1. Sc<sub>0.125</sub>Bi<sub>0.875</sub>VO<sub>4</sub> (#141), configurationally random alloy: r2SCAN formation enthalpy -2.2 eV atom⁻¹
2. MgVF<sub>6</sub>(011) surface (#2), F-terminated, with 2 F beneath, from the bulk band edges: HSE06 ionization potential (IP) 9.5 eV
3. PbZrO3 (I4/mcm), (001) surface, ending in ZrO2 over PbO, from the bulk band edges: r2SCAN ionization potential (IP) 4.9 eV
4. Sb<sub>2</sub>OTe<sub>2</sub> (#12), vacancy on the Te sublattice (VTe), 4i site at (0.35, 0, 0.41), under the growth conditions most favorable for the defect: r²SCAN+rVV10 with HSE06 band edges (remark: further charges may be stable) formation energy at the VBM for charge state +2 0.36 eV, formation energy at the VBM for charge state +1 0.43 eV
5. pyrolusite (MnO<sub>2</sub>): r²SCAN+U energy above the convex hull 0.0 meV atom⁻¹, calculated density 5.21 g/cm³ [experiment: density = 5.026 g/cm³ (pyrolusite, specific gravity)]
6. ferroelectric orthorhombic HfO<sub>2</sub>, Si substitutional on Hf (SiHf): DD-RSH-CAM acceptor ionization energy (0/-) 5.53 eV, charge-state transition level (0/-) under the CBM 1.65 eV, charge-state transition level (-/2-) referenced to the VBM 5.64 eV, charge-state transition level (-/2-) under the CBM 1.55 eV
7. InIrO<sub>4</sub>(11-1) surface (#14), O-terminated, with O and O beneath: r2SCAN γ<sub>surf</sub> 1.1 J m⁻²
8. Al<sub>2</sub>Ti<sub>5</sub>N<sub>3</sub>(10-11) surface (#166), Ti-terminated, with N, Al, Ti and Ti beneath: r2SCAN E<sub>vac</sub> − E<sub>F</sub> 3.5 eV
9. Pb<sub>5</sub>ZrTi<sub>4</sub>O<sub>15</sub> (#35), Al substitutional on Zr (AlZr), in the growth regime where the defect forms most readily: r²SCAN with HSE06 band edges (remark: further charges may be stable) formation energy at the VBM for charge state 0 1.57 eV, formation energy at the VBM for charge state -1 1.72 eV
10. MgBeSn<sub>2</sub>P<sub>4</sub> (#82), Al substitutional on Sn (AlSn), Wyckoff site 2b, x = 0, y = 0, z = 0.5: r²SCAN with HSE06 band edges (remark: further charges may be stable) acceptor ionization energy (0/-) 0.10 eV, charge-state transition level (0/-) under the CBM 1.78 eV
11. CaO<sub>2</sub>(100) surface (#33), O-terminated, with Ca beneath, from the bulk band edges: HSE06 conduction band minimum below the vacuum level -0.5 eV
12. A-type Dy<sub>2</sub>O<sub>3</sub>, Hf substitutional on Dy (HfDy): HSE06 (remark: further charges may be stable; 4f levels left out) charge-state transition level (+/-) referenced to the VBM 5.24 eV, charge-state transition level (+/-) under the CBM 0.51 eV
13. RbIn5S8 (C2/m), S on In's site, site 4i at 0.21 0 0.84: r²SCAN with HSE06 band edges (remark: further charges may be stable) FWHM at 300 K of the luminescence from hole capture by a centre of charge -1 0.43 eV
14. C12H24Br2FeN24O6 (P-1), (101) surface, ending in N (out of 4 N) over H (out of HN2), C, N (out of HNBr) and H, from the bulk band edges: HSE06 conduction band minimum below the vacuum level 3.7 eV
15. SrTi0.25Ru0.75O3 (Pm-3m), random alloy: r2SCAN site-averaged size of the atomic-sphere spin moment on ruthenium 1.11 Bohr magnetons, site-averaged size of the atomic-sphere spin moment on oxygen 0.13 Bohr magnetons
16. NiP<sub>2</sub>S<sub>6</sub> (#5): HSE06 theoretical monolayer band gap 1.20 eV
17. Cu<sub>2</sub>In<sub>2</sub>Se<sub>3</sub>S(110) surface (#5), Se-terminated, with In beneath, from the bulk band edges: HSE06 conduction band minimum below the vacuum level 4.8 eV
18. Fe₂DySiC (112) (No. 63), outermost layer Fe, subsurface Si: r2SCAN γ<sub>surf</sub> 1.8 J m⁻²
19. MnCoAl2 (P4/mmm): r2SCAN saturation magnetization 0.60 T, P(E<sub>F</sub>) -10 %
20. CuAu<sub>2</sub>F<sub>8</sub>(011) surface (#14), F-terminated, with F, Au and F beneath, from the bulk band edges: r2SCAN ionization potential (IP) 8.4 eV
21. CsLiHgTe<sub>2</sub> (#119), native Te interstitial (Te<sub>i</sub>), in the growth regime where the defect forms most readily: r²SCAN+rVV10 with HSE06 band edges formation energy at the VBM for charge state -2 5.23 eV
22. LaCo<sub>3</sub>Ga<sub>2</sub>(20-21) surface (#191), terminated by half a plane of Ga, with 2 Co beneath: r2SCAN E<sub>vac</sub> − E<sub>F</sub> 3.8 eV
23. Sr<sub>5</sub>As<sub>2</sub>OS(110) surface (#123), terminated by half a plane of Sr, with Sr<sub>3</sub>As<sub>2</sub>OS beneath: r²SCAN+rVV10 γ<sub>surf</sub> 0.6 J m⁻²
24. LaCo<sub>2</sub>Ge<sub>2</sub>(001) surface (#139), terminated by half a plane of La, with Ge beneath: r2SCAN γ<sub>surf</sub> 1.3 J m⁻²
25. B2 PdAl(100) surface, terminated by half a plane of Al, with Pd beneath: r2SCAN Al surface-atom displacement along the outward normal, referenced to the slab center -0.28 Å
26. Ta<sub>0.5</sub>Nb<sub>0.5</sub>Ge<sub>2</sub> (#180), configurationally random alloy: r2SCAN volume per atom 16 Å³ per atom
27. monoclinic ZrO<sub>2</sub> (#14), Mg–Ta complex (MgZr–TaZr): HSE06 (remark: the host may rearrange around Mg_Zr–Ta_Zr(+2); the host may rearrange around Mg_Zr(+1)) pairing energy ((Mg<sub>Zr</sub>–Ta<sub>Zr</sub>)<sup>••</sup> from Mg<sub>Zr</sub><sup>•</sup> + Ta<sub>Zr</sub><sup>•</sup>, positive = bound) 0.04 eV
28. Ni<sub>0.5</sub>Mg<sub>0.5</sub>MoO<sub>4</sub> (#13), configurationally random alloy: r²SCAN+U volume per atom 11 Å³ per atom
29. SrLaAgTe<sub>3</sub>(011) surface (#63), Ag-terminated, with Te beneath, from the bulk band edges: HSE06 ionization potential (IP) 5.7 eV
30. sinoite (Si<sub>2</sub>N<sub>2</sub>O), oxygen divacancy (VO–VO): r2SCAN (remark: v_O–v_O(+4) may not be converged) charge-state transition level (4+/2+) referenced to the VBM -0.28 eV
31. NdZnAsO(100) surface (#129), NdZnAsO-terminated, with NdZnAsO beneath, from the bulk band edges: r2SCAN (remark: 4f levels left out) conduction band minimum below the vacuum level 2.7 eV
32. BaSb2O6 (P-31m), Tb on Ba's site, in the growth that favours it most: r²SCAN with HSE06 band edges (remark: further charges may be stable) formation energy at the VBM for charge state +1 -1.90 eV, formation energy at the VBM for charge state -1 7.41 eV